Relaxed structures from a DFT study of these cases:
- cleavage on the (111) plane of BeTe (F-43m)
- the (111) surface of BeTe (F-43m)

They can include metastable forms, forms that only their symmetry keeps from distorting, and reference structures, such as a clean host or a free molecule. Many lattices were held, and may come from another functional. Learned potentials proposed many of the starting structures, and made any amorphous part.

A slab (6 Be and 6 Te atoms), relaxed in r2SCAN with the first 4 atoms held:
12
Lattice="4.0042 0 0 2.0021 3.4677 0 0 0 29.7" pbc="T T F"
Te 4.003 2.31 12.789
Be 2.001 3.466 13.606
Te 2.001 3.466 16.058
Be 2.001 1.154 16.875
Te 4.001 0 6.075
Be 1.999 1.156 7.024
Te 2 1.155 9.497
Be 4.002 2.311 10.288
Te 1.949 1.185 19.375
Be 3.938 2.348 20.226
Be 3.23 0.445 22.115
Te 3.217 2.764 22.803

A slab (6 Be and 6 Te atoms, net moment 0.4 μB), relaxed in r2SCAN with the first 4 atoms held:
12
Lattice="4.0042 0 0 2.0021 3.4677 0 0 0 29.7" pbc="T T F"
Te 4.005 2.313 12.789
Be 0.001 0.001 13.606
Te 0.001 0.001 16.058
Be 2.003 1.157 16.875
Te 0 0.001 6.069
Be 1.993 1.163 7.024
Te 2.003 1.157 9.496
Be 4.004 2.314 10.29
Te 2.004 1.157 19.373
Be 4.006 2.312 20.145
Te 4.009 2.311 22.705
Be 2.007 3.467 23.11

A slab (24 Be and 24 Te atoms), relaxed in r2SCAN with the first 16 atoms held:
48
Lattice="8.0083 0 0 4.0042 6.9354 0 0 0 29.7" pbc="T T F"
Te 4.004 2.312 12.789
Te 8.008 2.312 12.789
Te 6.006 5.779 12.789
Te 10.01 5.779 12.789
Be 0 0 13.606
Be 4.004 0 13.606
Be 2.002 3.468 13.606
Be 6.006 3.468 13.606
Te 0 0 16.058
Te 4.004 0 16.058
Te 2.002 3.468 16.058
Te 6.006 3.468 16.058
Be 2.002 1.156 16.875
Be 6.006 1.156 16.875
Be 4.004 4.624 16.875
Be 8.008 4.624 16.875
Te 0 0 6.065
Te 4.004 0 6.065
Te 2.002 3.468 6.065
Te 6.006 3.468 6.065
Be 2.002 1.156 7.009
Be 6.006 1.156 7.009
Be 4.004 4.624 7.009
Be 8.008 4.624 7.009
Te 2.002 1.156 9.491
Te 6.006 1.156 9.491
Te 4.004 4.624 9.491
Te 8.008 4.624 9.491
Be 4.004 2.312 10.28
Be 8.008 2.312 10.28
Be 6.006 5.779 10.28
Be 10.01 5.779 10.28
Te 2.002 1.156 19.382
Te 6.006 1.156 19.382
Te 4.004 4.624 19.382
Te 8.008 4.624 19.382
Be 4.004 2.312 20.139
Be 8.008 2.312 20.139
Be 6.006 5.779 20.139
Be 10.01 5.779 20.139
Te 4.004 2.312 22.726
Te 8.008 2.312 22.726
Te 6.006 5.779 22.726
Te 10.01 5.779 22.726
Be 0 0 23.018
Be 4.004 0 23.018
Be 2.002 3.468 23.018
Be 6.006 3.468 23.018

A slab (24 Be and 24 Te atoms, net moment 1.5 μB), relaxed in r2SCAN with the first 16 atoms held:
48
Lattice="8.0083 0 0 4.0042 6.9354 0 0 0 29.7" pbc="T T F"
Te 4.004 2.312 12.789
Te 8.008 2.312 12.789
Te 6.006 5.779 12.789
Te 10.01 5.779 12.789
Be 0 0 13.606
Be 4.004 0 13.606
Be 2.002 3.468 13.606
Be 6.006 3.468 13.606
Te 0 0 16.058
Te 4.004 0 16.058
Te 2.002 3.468 16.058
Te 6.006 3.468 16.058
Be 2.002 1.156 16.875
Be 6.006 1.156 16.875
Be 4.004 4.624 16.875
Be 8.008 4.624 16.875
Te 0 0 6.071
Te 4.004 0 6.071
Te 2.002 3.468 6.071
Te 6.006 3.468 6.071
Be 2.002 1.156 7.026
Be 6.006 1.156 7.026
Be 4.004 4.624 7.026
Be 8.008 4.624 7.026
Te 2.002 1.156 9.497
Te 6.006 1.156 9.497
Te 4.004 4.624 9.497
Te 8.008 4.624 9.497
Be 4.004 2.312 10.291
Be 8.008 2.312 10.291
Be 6.006 5.779 10.291
Be 10.01 5.779 10.291
Te 2.002 1.156 19.371
Te 6.006 1.156 19.371
Te 4.004 4.624 19.371
Te 8.008 4.624 19.371
Be 4.004 2.312 20.144
Be 8.008 2.312 20.144
Be 6.006 5.779 20.144
Be 10.01 5.779 20.144
Te 4.004 2.312 22.703
Te 8.008 2.312 22.703
Te 6.006 5.779 22.703
Te 10.01 5.779 22.703
Be 0 0 23.103
Be 4.004 0 23.103
Be 2.002 3.468 23.103
Be 6.006 3.468 23.103

A slab (24 Be and 24 Te atoms), relaxed in r2SCAN with the first 12 atoms held:
48
Lattice="8.0083 0 0 4.0042 6.9354 0 0 0 32.1" pbc="T T F"
Be 0 -0.001 13.606
Be 4.004 -0.001 13.606
Be 2.002 3.467 13.606
Be 6.006 3.467 13.606
Te 0 -0.001 16.058
Te 4.004 -0.001 16.058
Te 2.002 3.467 16.058
Te 6.006 3.467 16.058
Be 2.002 1.155 16.875
Be 6.006 1.155 16.875
Be 4.004 4.623 16.875
Be 8.008 4.623 16.875
Te 0.033 0.017 6.116
Te 3.972 0.018 6.114
Te 2.003 3.429 6.116
Be 2.002 1.155 7.113
Be 6.006 0.6 7.172
Be 3.524 4.9 7.175
Be 8.489 4.9 7.172
Te 2.002 1.155 9.539
Te 6.006 1.174 9.516
Te 4.02 4.613 9.519
Te 7.991 4.613 9.516
Be 3.984 2.298 10.339
Be 8.028 2.299 10.339
Be 6.007 5.803 10.339
Be 10.009 5.78 10.346
Te 4.006 2.312 12.791
Te 8.005 2.313 12.79
Te 6.006 5.776 12.791
Te 10.01 5.779 12.788
Te 1.961 1.179 19.344
Te 6.047 1.179 19.345
Te 4.003 4.623 19.291
Te 8.008 4.576 19.345
Be 4.004 2.295 20.051
Be 6.02 5.787 20.051
Be 9.996 5.787 20.052
Be 8.008 2.311 20.437
Te 4.003 2.31 22.477
Te 6.006 5.78 22.477
Te 10.009 5.779 22.478
Be 4.003 0 22.742
Te 8.006 2.312 23.15
Be 2.265 3.62 23.6
Be 5.738 3.621 23.6
Be 4.003 6.63 23.6
Te 4.002 4.624 25.227

A slab (12 Be and 12 Te atoms, net moment 0.7 μB), relaxed in r2SCAN with the first 8 atoms held:
24
Lattice="4.0042 0 0 0 6.9354 0 0 0 29.7" pbc="T T F"
Te 0 2.312 12.789
Te 2.002 5.779 12.789
Be 0 0 13.606
Be 2.002 3.468 13.606
Te 0 0 16.058
Te 2.002 3.468 16.058
Be 2.002 1.156 16.875
Be 0 4.624 16.875
Te 0 0 6.071
Te 2.002 3.468 6.071
Be 2.002 1.156 7.027
Be 0 4.624 7.027
Te 2.002 1.156 9.497
Te 0 4.624 9.497
Be 0 2.312 10.292
Be 2.002 5.779 10.292
Te 2.002 1.156 19.371
Te 0 4.624 19.371
Be 0 2.312 20.143
Be 2.002 5.779 20.143
Te 0 2.312 22.701
Te 2.002 5.779 22.701
Be 0 0 23.1
Be 2.002 3.468 23.1

A slab (12 Be and 12 Te atoms), relaxed in r2SCAN with the first 8 atoms held:
24
Lattice="4.0042 0 0 0 6.9354 0 0 0 29.7" pbc="T T F"
Te 0 2.312 12.789
Te 2.002 5.779 12.789
Be 0 0 13.606
Be 2.002 3.468 13.606
Te 0 0 16.058
Te 2.002 3.468 16.058
Be 2.002 1.156 16.875
Be 0 4.624 16.875
Te 4.002 0.001 6.068
Te 2 3.469 6.068
Be 2 1.157 7.022
Be 4.002 4.625 7.022
Te 2.001 1.157 9.495
Te 4.003 4.624 9.495
Be 4.003 2.313 10.288
Be 2.001 5.78 10.288
Te 2.021 1.145 19.387
Te 0.019 4.613 19.387
Be 3.997 2.316 20.221
Be 1.995 5.784 20.221
Be 1.185 1.629 22.218
Be 3.187 5.097 22.218
Te 3.197 2.779 22.824
Te 1.195 6.247 22.824

A slab (24 Be and 24 Te atoms), relaxed in r2SCAN with the first 12 atoms held:
48
Lattice="8.0083 0 0 4.0042 6.9354 0 0 0 32.1" pbc="T T F"
Te 0 0 15.241
Te 4.004 0 15.241
Te 2.002 3.468 15.241
Te 6.006 3.468 15.241
Be 2.002 1.156 16.058
Be 6.006 1.156 16.058
Be 4.004 4.624 16.058
Be 8.008 4.624 16.058
Te 2.002 1.156 18.51
Te 6.006 1.156 18.51
Te 4.004 4.624 18.51
Te 8.008 4.624 18.51
Be 8.009 2.312 7.793
Te 4.004 4.624 8.418
Te 1.944 1.19 8.623
Te 6.063 1.189 8.627
Te 8.008 4.558 8.627
Be 4.002 2.453 9.411
Be 5.883 5.711 9.411
Be 10.134 5.708 9.413
Be 8.006 2.313 9.874
Te 4.005 2.316 11.905
Te 6.003 5.777 11.905
Te 10.013 5.778 11.907
Te 8.009 2.312 12.167
Be 4.003 0.001 12.752
Be 2.048 3.494 12.796
Be 5.962 3.493 12.797
Be 4.004 6.883 12.796
Be 4.004 2.314 19.323
Be 8.009 2.312 19.325
Be 6.005 5.779 19.323
Be 10.012 5.779 19.338
Te 3.997 2.307 21.775
Te 8.016 2.307 21.776
Te 6.007 5.788 21.775
Te 10.011 5.779 21.789
Be 6.007 3.468 22.536
Be 0.002 0.001 22.636
Be 4.002 0.001 22.635
Be 2.002 3.465 22.636
Te 0.115 0.066 25.114
Te 3.889 0.066 25.115
Te 2.003 3.335 25.114
Te 6.006 3.468 25.057
Be 6.006 1.022 25.175
Be 3.889 4.69 25.175
Be 8.124 4.69 25.175
